Calculated properties

We ran WC on SrCuBi (space group P-6m2) and found that its density of states within about 0.2 eV of the Fermi level is 0.276 states/eV per atom and its mean Fermi velocity is 3.871 10⁵ m/s.
When cubic MnRhCoGe (space group F-43m, #216) (-1% [111] uniaxial strain) is calculated with DFT (r2SCAN), the density of states within about 0.2 eV of the Fermi level is 0.264 states/eV per atom, the mean Fermi velocity is 6.606 10⁵ m/s, the spin polarisation near the Fermi level is 73.07 %, the largest spin moment on one atom is 3.598 μB, the orbital moment of the most magnetic element is 0.016 μB and the energy relative to the unstrained cell is 1.164 meV/atom.